DFT results

Crystal, System, Method, Remark, Result
"β-Si3N4(0001) surface with OH and NH densities of 6.0 and 6.0 nm⁻², respectively", "reaction MoF6 → MoF5* + F* (opening one of the surface's Si-N bonds), 1.50 nm² cell", optB88-vdW//r²SCAN+rVV10, r2SCAN+rVV10 missed its lab check on barriers; a lower path may exist; other bonds change too; the slab has a lower form, apparent barrier (transition state vs. separated reactants) 2.14 eV
2H-WSe2, Sc_W center, r²SCAN+rVV10 with HSE06 band edges, a charge may not be stable; this method missed its lab check, q_min (lowest stable charge state) -3 e